Simulation summary

Q: What does LAK give for Fe2Al (space group P-3m1)?
A: The DOS near EF (about ±0.4 eV) is 0.350 states/eV per atom, the spin polarization P close to the Fermi level is -10.42 % and the largest local magnetic moment (spin contribution) is 2.639 μ_B.

Q: What does GGA-PBEsol give for AlInPSb (space group No. 25)?
A: The calculated minimum vertical band gap is 0.271 eV.

Q: What does RPA@r2SCAN give for Ge2SO3 (space group No. 8)?
A: The energy relative to the composition-weighted average of GeS2 and GeO2 in their P63mc forms is 133.9 meV per atom.

Q: What does HSE give for Al2IrCu3Ta2 (space group No. 99)?
A: The calculated bandgap energy is 0.0 eV.

Q: What does r²SCAN give for SnMn2 (space group No. 139) (remark: doubtful; without LO-TO splitting)?
A: The highest phonon wavenumber at q = 0 (without LO–TO splitting) is 218 1/cm.

Q: What does GGA-PBEsol give for Ir3Ti2Ca (space group No. 123)?
A: The lattice constant a is 3.030 angstrom, the c is 10.57 angstrom, the ρ is 12.19 g cm⁻³ and the average nearest-neighbor distance is 2.664 angstrom.

Q: What does r2SCAN+D3(BJ) give for PtHfS4 (space group No. 164) (-1% equibiaxial strain in (0001))?
A: The energy relative to the unstrained structure is 2.684 meV per atom and the avg. in-plane stress (+ = tension) is -2.115 GPa.

Q: What does r²SCAN give for Hg2Zn2S3Se (space group P3m1) (remark: without LO-TO splitting)?
A: The highest phonon wavenumber at q = 0 (without LO–TO splitting) is 332 1/cm.